At the r²SCAN level, an As atom occupying a Se lattice site in yttrium fluoroselenide (YSeF) [P-6m2] (As doping level: 25%) shows a lattice constant a of 3.951 Å, a lattice constant c of 4.087 Å, a mean distance from the doped site to its 12 nearest neighbours of 3.069 Å and a change in volume per atom of 0.929 %.
According to DFT-LDA, a Cd atom occupying a Bi lattice site (site 1 of 2) in Bi2O4Sr [C2/m] (1 of 8 replaced) has a calculated widest gap near the Fermi level of 1.853 eV and a calculated gap between filled and empty levels of 0.281 eV.
At the GGA-PBEsol level, InRbSSe [P2/m] shows a mean electron effective mass of 0.16 electron masses.
At the r²SCAN level, N6NbTa2V3 [P-6] shows a lattice constant a of 5.058 Å and a lattice constant c of 5.659 Å.